Simulation summary

compound & symmetry & case & functional & remark & ionization potential (IP) [eV] & experiment \\
\hline
Al₂BiAs & I4̄2d, No. 122 & (001) slab, terminated by a half-occupied layer of Al over BiAs, from the bulk band edges & r2SCAN+rVV10 & - & 5.23 & - \\
Ca5MnO6 & C2/m & (101) surface, ending in Ca5MnO6 over Ca5MnO6, from the bulk band edges & r2SCAN+U & - & 3.63 & - \\
Bi₃ScSe₆ & P2₁/m, No. 11 & (101̄) slab, terminated by Bi (out of BiSe) over Se (out of BiSe) and Se, from the bulk band edges & r2SCAN+rVV10 & - & 4.59 & - \\
AgPtF₆ & P1̄, No. 2 & (011̄) slab, terminated by F over F and 2 F, from the bulk band edges & HSE06 & - & 9.21 & - \\
BaS & Pm-3m & (211) surface, ending in half a plane of BaS over BaS, from the bulk band edges & r2SCAN+rVV10 & - & 4.15 & BaS (cubic, Fm-3m): ionisation energy = 4.9 eV (298 K, photoelectric threshold) \\
α-terbium disilicate & - & (011̄) slab, terminated by O over TbO₂, from the bulk band edges & r2SCAN & 4f levels left out & 6.76 & - \\
BaNb₂O₆ (barium metaniobate) & Pbam, No. 55 & (120) slab, terminated by a half-occupied layer of BaO₂ over O, from the bulk band edges & r2SCAN & - & 5.99 & - \\
Ga₇BN₈ & Cm, No. 8 & (010) slab, terminated by Ga₃BN₄ over N, from the bulk band edges & r2SCAN & - & 5.99 & - \\
hexagonal zinc metatitanate & - & (101̄4) slab, terminated by O over 2 O, from the bulk band edges & HSE06 & - & 8.35 & - \\
DyMoO4Cl & C2/m & (110) surface, ending in Cl over O, from the bulk band edges & HSE06 & 4f levels left out & 9.25 & - \\
alpha-lithium oxide & - & (110) slab, terminated by a half-occupied layer of Li₂O over Li₂O, from the bulk band edges & r2SCAN & - & 5.02 & - \\
LiBa₂ReN₄ & P2₁/m, No. 11 & (101̄) slab, terminated by Ba over Li, from the bulk band edges & HSE06 & - & 3.22 & - \\
Ba₈In₈O₁₉ & Cm, No. 8 & (010) slab, terminated by 3 Ba over 4 O, from the bulk band edges & r2SCAN & - & 2.57 & - \\
CuIrSiS₄ & Imma, No. 74 & (101) slab, terminated by a half-occupied layer of Si over Cu, from the bulk band edges & HSE06 & - & 5.99 & - \\
RbAu (rubidium auride) & Pm3̄m, No. 221 & (100) slab, terminated by a half-occupied layer of Au over Rb, from the bulk band edges & HSE06 & - & 4.52 & - \\
Ca3Zr2O7 & Cmcm & (511) surface, ending in 5 O over 2 O, from the bulk band edges & r2SCAN & - & 6.10 & - \\
stannite copper manganese tin selenide & I4̄2m, No. 121 & (103) slab, terminated by Se over Mn, from the bulk band edges & r2SCAN & - & 5.67 & - \\
GaAlF6 & R-3 & (01-12) surface, ending in F over 2 F, from the bulk band edges & HSE06 & - & 13.37 & - \\
CaB3O5(OH) & Pna21 & (110) surface, ending in H over O and H, from the bulk band edges & r2SCAN & - & 7.39 & - \\
wurtzite ZnO & P63mc & (21-30) surface, ending in ZnO over ZnO, from the bulk band edges & HSE06 & - & 7.05 & ZnO (P63mc): ionisation energy = 7.82 eV (photothreshold) \\
MnP2O6 & C2/c & (100) surface, ending in O over O and O, from the bulk band edges & r2SCAN+U & - & 7.55 & - \\
Ba5Mn3O12F & P63/m & (0001) surface, ending in half a plane of Ba over 3 O, from the bulk band edges & HSE06 & - & 5.31 & - \\
C₄H₄BrCsN₂O₃ & P2₁/c, No. 14 & (100) slab, terminated by Br over CsO, from the bulk band edges & r2SCAN+rVV10 & - & 6.10 & - \\
rhombohedral Sb2Te3 & R-3m & (0001) surface, ending in Te over Sb, from the bulk band edges & HSE06 & - & 4.72 & - \\
Ca₄Ru₂O₉ & P2₁/c, No. 14 & (101̄) slab, terminated by 3 O over CaRu₂, from the bulk band edges & r2SCAN & - & 5.10 & - \\
Si (silicon) & - & (100) slab, terminated by Si over Si, from the bulk band edges & r2SCAN & - & 5.15 & ionisation energy = 5.11 eV (single crystal, (100) face, photoelectric yield threshold) \\
Au₂O₃ (gold(III) oxide) & Fdd2, No. 43 & (010) slab, terminated by O over Au, from the bulk band edges & r2SCAN & - & 6.72 & - \\
Pb₃(PO₄)₂ (lead phosphate) & C2/c, No. 15 & (100) slab, terminated by a half-occupied layer of Pb over O, from the bulk band edges & HSE06 & - & 6.13 & - \\
SrNi2(PO4)2·2H2O & C2/m & (001) surface, ending in half a plane of Ni over OH, from the bulk band edges & HSE06 & - & 7.72 & - \\
Ba₅Ti₂N₆ & P1̄, No. 2 & (100) slab, terminated by Ba over Ba, from the bulk band edges & HSE06 & - & 2.07 & - \\
MgRu₂O₈ & P1, No. 1 & (001) slab, terminated by O over O and Ru, from the bulk band edges & r2SCAN+rVV10 & - & 6.29 & - \\
TaRuSb & F-43m & (100) surface, ending in half a plane of Ru over TaSb, from the bulk band edges & r2SCAN & - & 4.37 & - \\